| crystal | space group | system | method | remark | result |
|---|---|---|---|---|---|
| Ge2Sn4Se5Te | P3m1, trigonal | - | PET-OMAD-S (machine-learned potential) | - | K_0 41 GPa |
| ScRhCoSi2 | C2, monoclinic | +1% uniaxial strain parallel to [100] | r2SCAN-L | - | DOS within ~0.4 eV of E_F 0.524 states/eV per atom |
| AgSbSn | R-3m | - | DFT-r2SCAN | doubtful | DOS within ~0.2 eV of E_F 0.261 states/eV per atom |
| Cu2MoSe4 | I-42m, tetragonal | - | DFT (LDA) | - | E_f -0.3 eV/atom |
| Ca2RuCoSn4 | Amm2, orthorhombic | - | DFT-PBEsol | without LO-TO splitting | highest-frequency Γ mode without LO–TO splitting 208 1/cm |
| Ta5Al2C3 | R-3m, rhombohedral | - | DFT-r2SCAN | - | volume 14 Å^3/atom |
| V4Pd5Pt3 | C2 | +1.5% biaxial strain in the (001) plane | DFT-r2SCAN | - | volume 14 Å^3/atom |
| In4AlP4As | I-4m2, tetragonal | - | MACE-MPA-0 (machine-learned potential) | - | volume 26 Å^3/atom |
| CaLaAuSSe2 | Cmcm, orthorhombic | - | DFT-r2SCAN | - | Debye temperature from elastic constants 197.5 K |
| RuPd3Ir2Si3 | Amm2, orthorhombic | - | LAK | - | DOS within ~0.2 eV of E_F 0.490 states/eV per atom |
| NbRuO4 | Cmmm, orthorhombic | - | DFT-PBEsol | - | volume 11 Å^3/atom |
| MgYRh2Ge2 | P-3m1 | - | DFT-PBEsol | - | volume 17 Å^3/atom |
| Si5S6 | C2/m | -1.6% uniaxial strain along [100] | PET-OMAD-S (machine-learned potential) | - | volume 17 Å^3/atom |
| BaCaNH | P6_3mc, hexagonal | -1.2% uniaxial strain parallel to [0001] | DFT-HSE06 | - | volume 19 Å^3/atom |
| CuCo2Sn2 | Pmma, orthorhombic | under biaxial strain of -0.8% in the (100) plane | optB88-vdW | - | DOS within ~0.2 eV of E_F 0.671 states/eV per atom; degree of spin polarisation around E_F -16.94 %; maximum local spin moment 0.326 μB |
| ZrAl3-type Pd3In | - | under biaxial strain of -1% in the (001) plane | DFT-r2SCAN | - | volume 16 Å^3/atom |